First-principles data

crystal  space group  method  result
C9H8MgN2O6  Cc  r2SCAN+rVV10  principal component of the electric field gradient at the magnesium site 0.56 ×10²¹ V/m²; (Vxx − Vyy)/Vzz at the Mg site 0.39; size of the Mg NMR quadrupolar coupling CQ 2.68 MHz; position of the highest-frequency peak in the magnesium NQR spectrum 0.780 MHz
Ag4SnBr6 (silver tin bromide)  Cm  r2SCAN+rVV10  principal component of the electric field gradient at the tin site 5.39 ×10²¹ V/m²; (Vxx − Vyy)/Vzz at the Sn site 0.25
CrF5 (chromium fluoride)  C2/c  r2SCAN+U+rVV10  principal component of the electric field gradient at the chromium site -12.0 ×10²¹ V/m²; (Vxx − Vyy)/Vzz at the Cr site 0.25; size of the Cr NMR quadrupolar coupling CQ 43.4 MHz; position of the highest-frequency peak in the chromium NQR spectrum 21.9 MHz
Sc4CuC2Bi  P-6m2  r²SCAN  principal component of the electric field gradient at the copper site 1.79 ×10²¹ V/m²; (Vxx − Vyy)/Vzz at the Cu site 0.00; size of the Cu NMR quadrupolar coupling CQ 9.50 MHz; position of the highest-frequency peak in the copper NQR spectrum 4.75 MHz; principal component of the electric field gradient at the carbon site 0.66 ×10²¹ V/m²; (Vxx − Vyy)/Vzz at the C site 0.00
TiCrB4 (titanium chromium boride)  P6/mmm  r²SCAN  principal component of the electric field gradient at the titanium site 2.13 ×10²¹ V/m²; (Vxx − Vyy)/Vzz at the Ti site 0.00; size of the Ti NMR quadrupolar coupling CQ 12.7 MHz; position of the highest-frequency peak in the titanium NQR spectrum 2.72 MHz; principal component of the electric field gradient at the chromium site 3.18 ×10²¹ V/m²; (Vxx − Vyy)/Vzz at the Cr site 0.00
CaAg5Ga2  Immm  r²SCAN  principal component of the electric field gradient at the calcium site -1.47 ×10²¹ V/m²; (Vxx − Vyy)/Vzz at the Ca site 0.44; size of the Ca NMR quadrupolar coupling CQ 1.45 MHz; position of the highest-frequency peak in the calcium NQR spectrum 0.305 MHz; principal component of the electric field gradient at the gallium site 5.90 ×10²¹ V/m²; (Vxx − Vyy)/Vzz at the Ga site 0.30
Cs2RbPbF6 (cesium rubidium lead fluoride)  R-3m  r²SCAN  principal component of the electric field gradient at the rubidium site -1.45 ×10²¹ V/m²; (Vxx − Vyy)/Vzz at the Rb site 0.00; size of the Rb NMR quadrupolar coupling CQ 4.67 MHz; position of the highest-frequency peak in the rubidium NQR spectrum 2.33 MHz
Sr-Cu-Ga compound Sr3Cu2Ga4  C2/m  r²SCAN  principal component of the electric field gradient at the copper site 2.07 ×10²¹ V/m²; (Vxx − Vyy)/Vzz at the Cu site 0.89; size of the Cu NMR quadrupolar coupling CQ 11.0 MHz; position of the highest-frequency peak in the copper NQR spectrum 6.20 MHz
Mg-Ir-Al compound Mg6Ir7Al16  Fm-3m  r²SCAN  principal component of the electric field gradient at the magnesium site 1.70 ×10²¹ V/m²; (Vxx − Vyy)/Vzz at the Mg site 0.00; size of the Mg NMR quadrupolar coupling CQ 8.17 MHz; position of the highest-frequency peak in the magnesium NQR spectrum 2.45 MHz
Zn4P6N12Se  I-43m  r²SCAN  principal component of the electric field gradient at the nitrogen site -5.80 ×10²¹ V/m²; (Vxx − Vyy)/Vzz at the N site 0.82; size of the N NMR quadrupolar coupling CQ 2.87 MHz; position of the highest-frequency peak in the nitrogen NQR spectrum 2.73 MHz; principal component of the electric field gradient at the selenium site 0.00 ×10²¹ V/m²
Cs2Ag2PbBr6 (cesium silver lead bromide)  C2/m  r2SCAN+rVV10  principal component of the electric field gradient at the cesium site -1.24 ×10²¹ V/m²; (Vxx − Vyy)/Vzz at the Cs site 0.03; size of the Cs NMR quadrupolar coupling CQ 0.103 MHz; position of the highest-frequency peak in the cesium NQR spectrum 0.022 MHz; principal component of the electric field gradient at the silver site 11.8 ×10²¹ V/m²; (Vxx − Vyy)/Vzz at the Ag site 0.50
MgPtIn4  I4/mcm  r²SCAN  principal component of the electric field gradient at the magnesium site -2.59 ×10²¹ V/m²; (Vxx − Vyy)/Vzz at the Mg site 0.00; size of the Mg NMR quadrupolar coupling CQ 12.5 MHz; position of the highest-frequency peak in the magnesium NQR spectrum 3.74 MHz; principal component of the electric field gradient at the indium site -5.48 ×10²¹ V/m²; (Vxx − Vyy)/Vzz at the In site 0.68